galena (PbS), In$_{\mathrm{Pb}}$ / DD-RSH-CAM (remark: this method missed its lab check) / maximum stable charge state, q$_{max}$ 1 e / lowest charge state that is stable 0.00 e
gaseous triplet CuH(hfac)(NH2), hfac: hexafluoroacetylacetonate / ωB97X-D3(BJ) (remark: a species has a lower, rearranged form; a species is a high-lying triplet, not what would really form) / electric dipole moment 5.14 D
zinc-blende GaAs, B$_{\mathrm{Ga}}$-Vac$_{\mathrm{As}}$, spin-polarized, total moment 1 μB at charge state 0 and 0 μB at charge state -1, not the lowest-energy structure but a metastable one at charge state 0 / DD-r2SCAN + one-dimensional multiphonon theory with HSE06 coupling (remark: the same atoms are lower as another defect; a lower electronic state was found; the pair isn't bound at some charges; one vibration describes it poorly; such values missed their lab check badly, and real capture can be far faster) / direct non-radiative multiphonon capture cross-section for electrons at 300 K, defect initially in charge state 0 1.4e-14 cm²
ordered Hf$_{0.5}$Zr$_{0.5}$O$_{2}$ [Pc, no. 7], Mg$_{\mathrm{Hf}}$-N$_{\mathrm{O}}$, polar orthorhombic phase, Hf and Zr in alternate (001) planes, charge +2, spin 1/2, on the O site with 2 Hf and 1 Zr at a mean 2.11 Å, about C1 symmetry, nucleus: N with 2 O at 1.34 to 1.36 Å, 1 Mg at 2.30 Å and 1 Hf at 2.31 Å, part of the defect and with the most spin / PBEsol on HSE06 geometries / isotropic hyperfine parameter A$_{iso}$ of ¹⁴N 19.2 MHz / nitrogen-14 anisotropic hyperfine parameter (A∥ − a)/2 31.8 MHz / quadrupolar coupling constant C$_{Q}$ for nitrogen-14 4.57 MHz / N↑ − N↓ in the atom's Voronoi cell 0.530 electrons
a parallel bilayer of MoSi2N4 sliding from AbBcBbA BcCaCcB to AbBcBbA CaAbAaC stacking, at -2% biaxial strain, sites lettered from the bottom, anions in capitals / optB86b-vdW (remark: the same calculation in r2SCAN+rVV10 missed its lab check) / domain wall width w$_{shear}$ (FK model) 7.88 nm
hydroxylated (111) surface of bixbyite-type In$_{2}$O$_{3}$ with a bridging OH coverage of 3.4 nm⁻², surface In atom (bonded to 5 O, and to F of the adsorbate; 1.4 Å below the adsorbate-free surface's top heavy atom; one of 2 alike) beside the adsorbed product of the step O-H* + WF6 → O-WF5* + HF, surface coverage 0.56 nm⁻² / HSE06 ΔSCF on r2SCAN+rVV10 geometries (remark: its lab check passed, but had no case like this; its calibration, in a metal, may not carry over; the product may have lower forms) / binding energy E$_{b}$ of the indium 3d5/2 level with respect to the vacuum level of the surface without adsorbates (calibrated to one measured line) 448.62 eV
reaction Cu(Me-amd)* + H* → Cu* + HMe-amd* on Al-terminated θ-CuAl2(001) precovered with 16.4 H per nm², 1.46 nm² cell, HMe-amd: N,N'-dimethylacetamidine, Me-amd: N,N'-dimethylacetamidinate / harmonic transition-state theory on optB88-vdW//rev-vdW-DF2 (remark: the same calculation in rev-vdW-DF2 missed its lab check on clean surfaces' barriers; the surface itself rearranges; the layer rearranges into a higher form than its reference, and a lower one may exist; an adsorbed state may be short-lived; it may split as it lands; the barrier may be too high, as the path starts above the reactants' lowest state; the search may have missed a lower arrangement of the layer; may include a further rebuilding of the surface; a lower path, on which other bonds change too, may exist; the barrier may be too low, as DFT didn't follow the whole path; DFT didn't follow the whole path; may be too fast, as any rise to the separated fragments isn't counted) / log10 of the site-normalized forward rate constant in s⁻¹ at unit coverages, 200 °C -14.3 / log10 of the site-normalized forward rate constant in s⁻¹ at unit coverages, 300 °C -9.4 / log10 of the site-normalized forward rate constant in s⁻¹ at unit coverages, 400 °C -6.0
V$_{2}$N [P$\bar{3}$1m, no. 162], In in solid solution, chemical-potential range limited by precipitation of the pure elements or by vacancies forming spontaneously, without other compounds as competing phases / PBEsol on r2SCAN geometries (remark: the same calculation in r2SCAN missed its lab check; this route is in doubt) / equilibrium E$_{a}$ for V-vacancy-assisted diffusion from the ground-state site, V-rich 5.34 eV / equilibrium E$_{a}$ for V-vacancy-assisted diffusion from the ground-state site, N-rich 3.66 eV
an intermediate of the gas-phase ligand exchange RhF6 + Al(C2H5)3 → Rh(C2H5)F5 + Al(C2H5)2F, quartet, whose only reacting bonds are the old Rh-F and the new Al-F, off the path / ωB97X-D3(BJ) / relative entropy at 298 K and 1 bar (vs. separated reactants) -142.3 J/(mol K) / r(F–Al) for the extra bond linking the two reactants 1.84 angstrom / Mayer bond order (MBO) of the additional F–Al bond linking the reactants 0.57 / net Hirshfeld charge on the first reactant moiety -0.61 e / net unpaired spin population on the atoms from the first reactant 1.05
gaseous aminotrimethylsilane (SiMe3(NH2)), C atom (bonded to 3 H and Si; one of 3 alike), isolated molecule / CCSD(T) with a fixed core hole on r2SCAN+rVV10 geometries / carbon 1s core-electron binding energy shift (ΔCEBE) from C bonded to 4 H in gaseous CH$_{4}$ -1.10 eV
amorphous indium gallium zinc oxide with an atomic ratio of In:Ga:Zn = 3:2:1, O atom (neighbours In at 2.09 Å (which has 5 O), In at 2.09 Å (5 O), Zn at 2.17 Å (5 O), In at 2.39 Å (7 O)), undefected host, quenched structure no. 6, broadening width 1 eV, energies corrected to reproduce the experimental peak in ZnO / r2SCAN with half a core hole (remark: such values missed their lab check; a learned potential made the glass) / energy of the 5th of 5 peaks in the oxygen K-edge X-ray absorption spectrum 545.7 eV
2H-WSe2 (P63/mmc) with Re on 3.12% of the W sites (5.0×10²⁰ cm⁻³), bulk layered crystal, periodic array of neutral dopants, at the undoped r2SCAN+rVV10 lattice, site symmetry mm2, no spin-orbit coupling / TASK on r2SCAN+rVV10 geometries (remark: not checked against measurements; another form is close in energy, and other methods may prefer it) / doping-induced shift of the lowest level of the split conduction band edge (minority spin) -0.100 eV / spectral weight carried by the lowest level split from the bottom of the conduction band, for minority spin 56 % / doping-induced shift of the second-lowest level of the split conduction band edge (minority spin) 0.033 eV / spectral weight of the second-lowest-energy component of the split conduction band minimum in the minority-spin channel 11 % / doping-induced shift of the third-lowest level into which the conduction band edge splits, minority spin 0.096 eV / spectral weight of level 3 (third-lowest in energy) of the split conduction band edge, minority spin 27 %